First-principles data

Compound  Space group  Case  Functional  Remark  Result
In4Sn  C2/m  -0.75% biaxial strain in the (001) plane  r2SCAN meta-GGA  -  longest In bond length in the first coordination shell 3.747 angstrom; perpendicular strain ε$_{⊥}$ along the (001) normal 0.424 %
rhombohedral ZnMnO$_{3}$  #148  -  r2SCAN meta-GGA  -  formation energy per atom -1.89 eV per atom
monoclinic Na$_{3}$InP$_{2}$O$_{8}$  #12  -  DFT (PBEsol)  without LO-TO splitting  ω$_{max}$(Γ) 1141 cm-1
BaSrCa2O4  P4/mmm  -  rigid-ion Morse (force field)  -  elastic Debye temperature θ$_{D}$ 398.3 K
triclinic Cs$_{2}$Bi$_{2}$O$_{5}$  #1  uniaxial strain ∥ [100]: -0.75%  DFT (PBEsol)  without LO-TO splitting  ω$_{max}$(Γ) 540 cm-1
CdI2-type HfSe$_{2}$  -  +1.5% biaxial (0001) strain at constant perpendicular cell length  PET-OMat-S+D3(BJ) (machine-learned potential)  -  strain energy 5.002 meV/atom; mean in-plane stress σ$_{∥}$ (positive = tensile) 2.117 GPa
Zn2Si  Fm-3m  -  AM05  -  average volume per atom 16.4 Å3/atom
monoclinic TiZr$_{2}$S$_{2}$Se$_{4}$  #12  -  BEEF-vdW  -  average volume per atom 25.7 Å3/atom